Computed values

Compound & Symmetry & Case & Method & Result \\
\hline
BaMg3La2 & P4/mmm & - & HSE & electronic DOS in a window of about ±0.4 eV centered on the Fermi energy 0.831 states/eV per atom \\
Mg2RhIn3 & Pmma & - & r²SCAN & electronic DOS in a window of about ±0.4 eV centered on the Fermi energy 0.314 states/eV per atom \\
Mg2CuAl & - & (0001) film, about 13 Å thick (on the ordered crystal's own axes), with Ca for the outermost Mg & HISS & electronic DOS in a window of about ±0.2 eV centered on the Fermi energy 0.432 states/eV per atom \\
Pt6Ni5Zn & Immm & - & GGA-PBEsol & computed band gap 0.0 eV \\